Simulation summary

PBEsol+D3(BJ) gives a (11-20) slab of SrGe2 (R-3m) (film 8.2 angstroms in thickness) an electron affinity of 2.9 eV. AM05 gives Sn substituting for Ge (site 1 of 3) in Ca2Ir3NiGe4 (C222) (1 in 12) (remark: doubtful: it includes the strain energy of another functional's geometry) a ΔE_sub of 0.5 eV. r2SCAN+rVV10 predicts that Ni substituting for Ge in Hf2Ge (I4/mcm) (1 in 8) has a ΔE_sub of 1.7 eV. GGA-PBEsol predicts that a (10-10) slab of RuRh2Ga3 (P-3m1) (film 7.3 angstroms in thickness) has a DOS within ~0.2 eV of E_F of 0.553 states/eV per atom. GGA-PBEsol predicts that a (001) slab of B-type Y2O3 (film 5.6 angstroms in thickness) has a surface energy γ of 1.9 J/m^2. Experimentally, Y2O3 (monoclinic, C2/m) has a mean surface energy of 2.78 J/m² (surface enthalpy). r²SCAN gives Mn2PtAg (F222) an atomic volume of 16 A^3/atom. GGA-PBEsol predicts that Li2HgHF6 (C2/m) has a wavenumber of the lowest-lying optical phonon at the Brillouin zone centre (negative if imaginary) of 103.9 cm-1. HSE06 gives a (11-20) slab of Cd3Hg2SeTe4 (R3m) (film 9.1 angstroms in thickness) a surface energy γ of 0.2 J/m^2. GGA-PBEsol gives Sb at the Te position (Sb_Te) (next to 6 Sn) in Sn4Ge2S3Te3 (Pm) (1 of 6 replaced) a ΔE_sub of 0.6 eV. HISS predicts that Pb at the Ba position (Pb_Ba) (6-fold site) in Ba3MoO6 (C2/m) (1 of 12 replaced) has a calculated width of the largest electronic gap close to E_F of 2.819 eV and a calculated gap between the highest occupied and lowest unoccupied levels of 2.819 eV. AM05 predicts that BaSb2B2O7 (R32) has a calculated energy band gap of 2.6 eV. r²SCAN predicts that a (100) slab of HfNi2Si2 (I4/mmm) (film 7.4 angstroms in thickness) has a vacuum work function of 4.7 eV. r2SCAN+SOC gives Ge at the C position (Ge_C) in Si11C (P3m1) (1 of 4 replaced) a ΔE_sub of -2.7 eV. GGA-PBEsol gives Ba2ScBiO2Te3 (Cm) a mixing enthalpy with respect to C2/m Ba2Bi2O2Te3 and C2/m Ba2Sc2O2Te3 of 8.849 meV atom⁻¹. HSE06+SOC predicts that ZnMoF6 (C2/m) has a calculated energy band gap of 2.2 eV. r²SCAN predicts that Ge3Si13 (P1) has a lattice parameter along the a axis of 5.482 Å, a cell length b of 6.711 Å and a lattice parameter c of 10.26 Å. LDA predicts that Ga3AlP2Sb2 (R3m) has a DOS within ~0.2 eV of E_F of 0.042 states/eV per atom. GGA-PBEsol gives a (110) slab of YLuS3 (Cmcm) (film 14.3 angstroms in thickness) an electron affinity of 4.7 eV. GGA-PBEsol predicts that MgAcReO6 (P312) (remark: without LO-TO splitting) has a highest-frequency Γ mode without LO–TO splitting of 815 cm-1. r²SCAN gives Nb at the Ir position (Nb_Ir) in ZnIrF6 (R-3) (1 of 4 replaced) a calculated width of the largest electronic gap close to E_F of 1.336 eV and a calculated gap between the highest occupied and lowest unoccupied levels of 0.000 eV. HSE06 gives a (11-20) slab of Cd2HgZn2Se5 (R3m) (film 6.3 angstroms in thickness) a calculated energy band gap of 2.2 eV. r²SCAN predicts that Mg2Pb5S5Se2 (Cm) has a calculated width of the largest electronic gap close to E_F of 0.458 eV and a calculated gap between the highest occupied and lowest unoccupied levels of 0.458 eV. PBEsol+SOC predicts that NpSb2 (Cmce) has a magnetization M of 1.1 Bohr magnetons per atom. LDA predicts that neutral Sb on the In site (Sb_In) in InAlPSb (P3m1) (vs. pure elements, 36 atoms/cell) (remark: doubtful: it includes the strain energy of another functional's geometry) has an energy of formation of 1.2 eV.